DFT results

At the RPBE ΔSCF on r2SCAN+rVV10 geometries level, a surface Ta atom (bonded to 10 Ta, and to F of the adsorbate; 0.1 Å above the adsorbate-free surface's top heavy atom; one of 5 alike) beside reacted SF6 (split into FS (on Ta) and 5 × F (on Ta)) on bare Ta(110) surface (adsorbed at an areal density of 0.81/nm²) (remark: its lab check passed, but had no case like this; other products may be lower) shows a core-level Ta 4f7/2 binding energy (from the Fermi level, calibrated to one measured line) of 22.21 eV and a core-level Ta 4f7/2 binding-energy shift (relative to the substrate's own line) of 0.65 eV.

According to HSE06 ΔSCF on r2SCAN+rVV10 geometries, a Ta atom (bonded to 5 F, and to O of the surface) of intact adsorbed TaF5 on Si(100)-(2×1), with one OH and one H on each dimer, and every OH on the same side of the row (coverage 0.85 per nm²) (remark: its lab check passed, but had no case like this; the surface is metastable, as it has a lower form; its calibration, in a metal, may not carry over; less sure, as electrons probably drifted into a level that the hole pulls down; less sure for a transition metal in a compound) has a core-level Ta 4f7/2 binding energy (from the vacuum level of the adsorbate-free surface, calibrated to one measured line) of 32.52 eV.

At the PBEsol ΔSCF on r2SCAN+rVV10 geometries level, a surface Ta atom (bonded to 5 N, and to Cl of the adsorbate; 0.7 Å below the adsorbate-free surface's top heavy atom; one of 2 alike) beside intact adsorbed WCl5 on distorted cubic TaN(100) without adsorbates (adsorbed at an areal density of 0.65/nm²) (remark: its lab check passed, but had no case like this; the thin slab distorts; the surface is metastable, as it has a lower form; the slab is probably too thin, so it may be 0.4 eV off; its calibration, in a metal, may not carry over) shows a core-level Ta 4f7/2 binding energy (from the Fermi level, calibrated to one measured line) of 23.85 eV.